indium diffusion along the Σ5 (210)[001] symmetric tilt grain boundary in fcc iridium by RPBE (remark: the same calculation in r2SCAN missed its lab check) => relative energy of substitutional In, referenced to the most stable In state there 0.00 eV, energy difference between the substitutional In–vacancy pair on Ir sites and the most stable state of In there 0.32 eV, excess energy of interstitial or interstitialcy In over the most favorable In state there 1.70 eV
Si (Fd3̄m), ordered alloy with sulfur at a site fraction x = 1/16 on the silicon sublattice, neutral Si15S cell of symmetry R3m, in tension along [111], other stresses relaxed by r²SCAN (remark: the cell distorts with no load, and only one orientation of that was followed; a metastable form, as the cell has a lower one with no load) => bond length d of the most stretched Si–Si pair at a tensile strain of 12.5% 2.623 Å, bond length d of the most stretched Si–Si pair at a tensile strain of 15% 2.706 Å, bond length d of the most stretched Si–Si pair at a tensile strain of 16.5% 2.786 Å, bond length d of the most stretched Si–Si pair at a tensile strain of 17.5% 2.838 Å, bond length d of the most stretched Si–Si pair at a tensile strain of 18.8% 2.928 Å, bond length d of the most stretched Si–Si pair at a tensile strain of 20% 3.047 Å
free-standing (100) slab of polar orthorhombic (Pca21) HfO₂ with 6 cation layers, polar axis c, 1×2 cell, bare, doped with 1 Zr for Hf per 51 Å² cell, dopants in the second cation layer by r2SCAN+rVV10 (remark: not checked against measurements) => solution energy (taking up monoclinic ZrO2 and giving off monoclinic HfO2) -0.037 eV per Zr, change in vacuum-level discontinuity on dopant incorporation (surface near the dopants minus remote surface) -0.04 eV
reaction Cu(dmap)2* → Cu(dmap)* + dmap* on Al/Cu-terminated θ-CuAl2(101), dmap: 1-dimethylamino-2-propoxide by harmonic transition-state theory on r2SCAN+rVV10//rev-vdW-DF2 (remark: the same calculation in rev-vdW-DF2 missed its lab check on barriers; it probably has a faster way to split) => log10 of the reverse rate constant in s⁻¹ at 300 °C, per site at unit coverages -1.9, log10 of the reaction probability per incident gas molecule at 300 °C 0.0
silylated a-SiO₂ (OSiMe3: 2.1 nm⁻², OH: 2.1 nm⁻²), etch step (*O)3Si(OH) + HF(g) + H2O(g) → (*O)2SiF(OH) + *OH + H2O(g) (HF breaking the Si-O back bond, with H2O as the proton's relay), at the Si that starts bonded to O at 1.60, O at 1.61, O at 1.62 and O at 1.65 Å, whose 1.61 Å bond breaks, 1.45 nm² cell by HSE06-D3(BJ)//r2SCAN+rVV10 with a CCSD(T) cluster correction (remark: not checked against measurements; a better way to the gas may need less; one patch of a glass that a learned potential made; one site of one small amorphous model; the product is barely a minimum) => desorption energy E_des of the volatile product 0.37 eV
orthorhombic IrSi (Pnma), vacancy-mediated migration of Li, on Si's site, paired with a vacancy of Si, axes b < a < c, rich limits set by the pure elements or spontaneous vacancies, ignoring other compounds by RPBE on r2SCAN geometries (remark: the same calculation in r2SCAN missed its lab check; diffusion in real samples may be far faster) => activation energy for diffusion including vacancy formation in the iridium-rich limit 2.47 eV, activation energy for diffusion including vacancy formation in the silicon-rich limit 3.79 eV
monoclinic HfO2 (P21/c), Ba on Hf's site next to Ta on Hf's site, net spin 1 μB at charge +2 and 0 μB at charge +1 by DD-r2SCAN (remark: from an extrapolated curve; such values missed their lab check) => structural relaxation energy of the q = +2 state from the atomic positions of the q = +1 state 1.22 eV, Huang–Rhys factor in charge state +2, starting from the geometry of charge state +1 41
rhombohedral Bi₂Se₃, Rh_Bi, with the pure elements as reservoirs by HSE06 (remark: a hybrid suits this metal reservoir poorly; not checked against measurements) => formation energy (EF = Eg/2) 0.06 eV, favoured charge state with the Fermi energy at the middle of the band gap 0.00 e, defect formation energy of the 0 charge state for EF at the valence band edge 0.06 eV